Computed values

rhombohedral Sc<sub>8</sub>As<sub>3</sub>PSe<sub>4</sub> (space group R-3m, no. 166); SevenNet-0 (machine-learned potential); elastic Debye temperature 318.8 K
trigonal Zr<sub>3</sub>Pt<sub>2</sub>PdZn<sub>3</sub> (space group P31m, no. 157), point defect Al<sub>Zn</sub>, 1 out of 9; r²SCAN; substitution energy -0.71 eV
trigonal MoVSe<sub>3</sub>Te (space group P3m1, no. 156), point defect Sb<sub>V</sub>, 1 out of 4; r2SCAN+rVV10; density of states within about 0.4 eV of the Fermi level 0.284 states/eV per atom; spin polarisation near the Fermi level 9.81 %; net spin moment of the cell 3.644 μB; largest spin moment on one atom 1.360 μB
tetragonal HfNi<sub>2</sub>Si<sub>2</sub> (space group I4/mmm, no. 139), point defect K<sub>Hf</sub>, 1 out of 5; MACE-MPA-0 (machine-learned potential); substitution energy 3.88 eV
monoclinic ordered ZrS<sub>0.4</sub>Se<sub>1.6</sub> (space group C2/m, no. 12); r2SCAN+D3(BJ)-ATM; computed widest gap near the Fermi level 0.729 eV; computed gap between filled and empty levels 0.729 eV
monoclinic KCNSe (010) (space group P2<sub>1</sub>/c, no. 14), 7.5 Å thick layer; BEEF-vdW; ionization potential 5.68 eV
orthorhombic CsNaPtAs<sub>2</sub> (100) (space group Cmcm, no. 63), 10.2 Å thick layer; AM05; electron affinity 0.99 eV
monoclinic Nb<sub>2</sub>TaV<sub>2</sub>Al (space group C2/m, no. 12); r²SCAN; density of states within about 0.4 eV of the Fermi level 0.980 states/eV per atom; energy of mixing from Nb2V3Al and Nb2Ta3Al in the R-3m structure -1.447 meV/atom
Li2PdSb (space group F-43m), neutral Li-on-Sb antisite, 32-atom cell; HSE06; density of states within about 0.4 eV of the Fermi level 0.266 states/eV per atom
cubic lithium iodide (space group Fm-3m, no. 225), point defect S<sub>I</sub>, 1 out of 27; PBEsol; computed widest gap near the Fermi level 4.285 eV; computed gap between filled and empty levels 0.000 eV [expt.: undoped LiI (NaCl structure, Fm-3m): band gap = 6.1 eV]
hexagonal Au<sub>5</sub>Al (10-10) (space group P-62m, no. 189), 17.2 Å thick layer; r²SCAN; work function 4.87 eV
Mg2SnSiP4 (space group I-4); LDA; mean electron mass 0.51 electron masses
hexagonal Ti<sub>6</sub>CuGa<sub>2</sub> (10-10) (space group P-62m, no. 189), 18.8 Å thick layer; PET-MAD-S 1.6 (machine-learned potential); surface energy 2.21 J/m²
rhombohedral CaC<sub>6</sub> (space group R-3m, no. 166), point defect La<sub>Ca</sub>, 1 out of 8; r²SCAN; density of states within about 0.4 eV of the Fermi level 0.196 states/eV per atom
orthorhombic La<sub>3</sub>Cu<sub>2</sub>Sn<sub>2</sub> (space group Immm, no. 71); MACE-MPA-0 (machine-learned potential); bulk modulus 48 GPa
Mg3Zn3S5Se (space group Cm), neutral Zn-on-Mg antisite (next to 4 S), 36-atom cell; HISS; computed widest gap near the Fermi level 4.057 eV; computed gap between filled and empty levels 4.057 eV